BaMgBiCl (space group P4/nmm) (at 1.5 GPa) was studied in DFT-PBEsol, where its theoretical electronic band gap equals 0.00 eV.